{"formula": "Ca1 H3 Ni1", "sg": "R-3m", "case": "Ti at the Ca position (Ti_{Ca}), substitution level 1/7", "xc": "DFT-PBEsol", "remark": "doubtful", "M_tot per cell [μ_B]": 1.258, "highest spin magnetic moment among all atomic sites [μ_B]": 0.887}
{"formula": "ceria (cerium dioxide)", "sg": "Fm-3m", "case": "(111) surface plane, film thickness 6.3 Å", "xc": "revPBE+D3(BJ)", "surface energy γ [J/m^2]": 1.07, "measured": "CeO2 (Fm-3m): mean surface energy = 1.16 J/m² (surface enthalpy, anhydrous surface, averaged over facets, calorimetry on nanoparticles)"}